We ran r2SCAN+rVV10 with HSE06 band edges on SiH on WS2 and found that its Ec(SiH) - Ec(WS2) is 1.170 eV.

When the a-Si0.5Sr0.5O1.09N0.27/GaN heterojunction is calculated with r2SCAN with hybrid band edges (remark: a learned potential made the glass; this method failed a lab check: barrier for electrons), the Ec(Si0.5Sr0.5O1.09N0.27) - Ec(GaN) is 2.059 eV.

We ran r2SCAN on Er3Si5 on Si(110), with segregated C and found that its interface energy E_int is 0.67 J m-2.

We ran HSE06 + spin-orbit coupling on a ZnTe/In0.125Al0.125Ga0.75Sb heterostructure on Al0.75Ga0.25Sb(110) (remark: this method failed a lab check: barrier for electrons) and found that its Ec(In0.125Al0.125Ga0.75Sb) - Ec(ZnTe) is -0.518 eV.

We ran r2SCAN+rVV10 with HSE06 band edges on WSSe on TeO2 and found that its Ec(WSSe) - Ec(TeO2) is -0.350 eV.

When hydrogen at an interfacial interstitial position in the NiSi0.5Ge0.5(010)/Si0.5Ge0.5(001) contact (0.81 × 10¹⁴ atoms per square centimeter) is calculated with r2SCAN (remark: another sort of site lies lower; a nearly equal site gives another shift; an idealized interface; this method failed its lab check), the segregation energy E_seg from the Si0.5Ge0.5 interior is -1.12 eV and the segregation energy E_seg from the NiSi0.5Ge0.5 interior is -0.44 eV.

When a film of Cu (111) on C40-type TaSi2 (0001) is calculated with r2SCAN+rVV10, the work of separation is 3.43 J m-2, the W_adh (upper limit 2 × metal surface energy) is 3.43 J m-2, the contact angle is 32 deg and the interlayer distance at the interface is 1.93 angstrom.

When the Ru (10-10)/HfSe2 monolayer junction is calculated with r2SCAN+rVV10, the energy per unit area to separate the interface into unrelaxed slabs is 1.338 J m-2, the equilibrium interlayer distance deq is 2.131 angstrom, the WF of the contact is 4.894 eV and the vacuum level change (sheet-covered minus bare surface) is -0.016 eV.

When a film of Pd (111) on tugarinovite-type MoO2 (−101) is calculated with r2SCAN+rVV10, the work of separation is 1.35 J m-2, the W_adh (upper limit 2 × metal surface energy) is 1.35 J m-2, the contact angle is 107 deg and the interlayer distance at the interface is 1.78 angstrom.

When the scheelite-type CaZnF4 (001)/cubic Xe (111) interface is calculated with r2SCAN+rVV10, the work of separation is 0.16 J m-2, the minimum interfacial distance is 3.48 angstrom and the dipole potential step across the interface is 0.12 eV.

When cubic GaAs (110)/tetragonal ZnSnAs2 (110) is calculated with r2SCAN+rVV10 with HSE06 band edges (remark: not checked against measurements), the Ev(GaAs) - Ev(ZnSnAs2) is -0.10 eV and the Ec(GaAs) - Ec(ZnSnAs2) is 0.56 eV.

We ran r2SCAN+rVV10 with HSE06 band edges on cubic TiC (100) on top of t-ZrO2 (100) (remark: this method failed a lab check: a barrier's change between two metals on one substrate) and found that its n-type Schottky barrier is 2.30 eV and its p-type Schottky barrier is 3.39 eV.

When Si (110) covered by Hf5Si3, with interfacial C is calculated with r2SCAN, the interface energy E_int is 0.82 J m-2.

We ran r2SCAN with HSE06 band edges on Si (110) covered by RhIn (remark: this method failed its lab check) and found that its n-type Schottky barrier is 0.70 eV and its p-type Schottky barrier is 0.42 eV.

When the rutile-type RuO2 (100)/bct In (001) interface is calculated with r2SCAN+rVV10, the work of separation is 1.74 J m-2, the minimum interfacial distance is 2.06 angstrom and the ΔΦ (RuO2 relative to In) is 1.65 eV.

When the cubic PrB6 (111)/cubic Si (111) interface is calculated with r2SCAN+rVV10, the minimum interfacial distance is 2.11 angstrom.

When the monoclinic TaSe3 (10-1)/h-YInO3 (11-20) interface is calculated with r2SCAN+rVV10 (remark: this method failed a lab check: work of separation), the work of separation is 0.43 J m-2.

We ran r2SCAN+rVV10 with HSE06 band edges on cubic VFeSb (110)/tetragonal BaSrTi2O6 (100) [perovskite (110)] and found that its Ev(VFeSb) - Ev(BaSrTi2O6) is 2.78 eV and its Ec(VFeSb) - Ec(BaSrTi2O6) is 0.92 eV.

We ran r2SCAN on Ba3Tl on amorphous HfO2 (remark: a learned potential made the glass) and found that its workfunction of the detached gate metal is 2.329 eV.

When Fm-3m ThSe(100) on Pm-3m Na3OCl(100) is calculated with r2SCAN+rVV10 with HSE06 band edges (remark: this method failed a lab check: a barrier's change between two metals on one substrate), the n-type Schottky barrier is 0.13 eV and the p-type Schottky barrier is 3.54 eV.

We ran r2SCAN with HSE06's opening on the amorphous-SiO2/mostly crystalline HfO2 interface with an oxide layer of Mo and Gd in a 75:25 ratio (remark: a learned potential made the glass; 4f levels left out) and found that its calculated slab bandgap is 3.170 eV.

We ran r2SCAN+rVV10 on the cubic Mo3Ge (110)/tetragonal AlInP2 (100) [zincblende (110)] interface (remark: this method failed a lab check: work of separation) and found that its work of separation is 3.40 J m-2.

When the body-centered cubic Nb (110)/tetragonal Zr2Ni (211) interface is calculated with r2SCAN+rVV10, the work of separation is 4.03 J m-2, the minimum interfacial distance is 2.53 angstrom and the ΔΦ (Nb relative to Zr2Ni) is 0.78 eV.

We ran HSE06 + spin-orbit coupling on a Hg0.375Zn0.625S0.9375Se0.0625/ZnS1−xTex (x = 0.5625) heterostructure on GaAs(001) and found that its Ec(ZnS0.4375Te0.5625) - Ec(Hg0.375Zn0.625S0.9375Se0.0625) is 1.073 eV, its Ev(Hg0.375Zn0.625S0.9375Se0.0625) - Ev(ZnS0.4375Te0.5625) is -0.881 eV, its calculated Eg(Hg0.375Zn0.625S0.9375Se0.0625) is 1.790 eV and its calculated Eg(ZnS0.4375Te0.5625) is 1.982 eV.

When cubic GaAs (110)/cubic AlP (110) is calculated with r2SCAN+rVV10 with dielectric-dependent hybrid r2SCAN band edges (remark: this method missed its lab check), the Ec(GaAs) - Ec(AlP) is 0.02 eV.

We ran r2SCAN with HSE06 band edges on GaN (10-10) covered by Yb (remark: this method failed its lab check) and found that its n-type Schottky barrier is 0.78 eV and its p-type Schottky barrier is 2.37 eV.

When c-BN (001) covered by VB2 is calculated with r2SCAN with HSE06 band edges (remark: this method failed its lab check), the n-type Schottky barrier is 2.88 eV and the p-type Schottky barrier is 2.91 eV.

We ran a dielectric-dependent hybrid + spin-orbit coupling on LaInO3/LaYO3 on LaYO3(001) (remark: this method failed a lab check: barrier for electrons) and found that its Ec(LaYO3) - Ec(LaInO3) is 2.100 eV.

When the orthorhombic Nb2C (100)/hexagonal ZrB2 (10-11) interface is calculated with r2SCAN+rVV10, the work of separation is 3.09 J m-2, the minimum interfacial distance is 2.20 angstrom and the ΔΦ (Nb2C relative to ZrB2) is -0.65 eV.

When a MoW/a-HfO2 stack is calculated with r2SCAN with HSE06 band edges (remark: a learned potential made the glass; doubtful), the p-type Schottky barrier is 3.975 eV.

We ran r2SCAN+rVV10 with HSE06 band edges on cubic ZnTe (100)/chalcopyrite CuInTe2 (001), coincidence cell 2 (remark: not checked against measurements) and found that its Ev(ZnTe) - Ev(CuInTe2) is -0.45 eV and its Ec(ZnTe) - Ec(CuInTe2) is 0.75 eV.

When rhombohedral SrCN2 (11-20)/orthorhombic Ca2Si (100) is calculated with r2SCAN+rVV10 with HSE06 band edges, the Ev(SrCN2) - Ev(Ca2Si) is -3.13 eV and the Ec(SrCN2) - Ec(Ca2Si) is 0.60 eV.